Simulation summary

| Compound | Symmetry | Method | Bulk modulus K [GPa] |
|---|---|---|---|
| HgGa2Se2 | P-6m2 | r²SCAN+rVV10 | 27 |
| La7Te8 | Cmcm | r²SCAN+rVV10 | 50 |
| Y2MgZrS6 | P2_1/c | r²SCAN+rVV10 | 79 |
| tungsten sulfoselenide | P31m | r²SCAN+rVV10 | 47 |
| MnCoGe | Ima2 | r²SCAN | 148 |
| NaAlBiSb3 | Pnma | r²SCAN+rVV10 | 26 |
| ScBeB | P6_3/mmc | r²SCAN | 134 |
| V3Cr3Ge2 | Ia-3d | r²SCAN | 136 |
| MoRuSi | Pnma | r²SCAN | 268 |
| dihafnium nitride | P-3m1 | PBEsol | 184 |
| Ho3Zr2Al4 | P63/mcm | PBEsol | 77 |
| AuScO2 | R-3m | r²SCAN+rVV10 | 155 |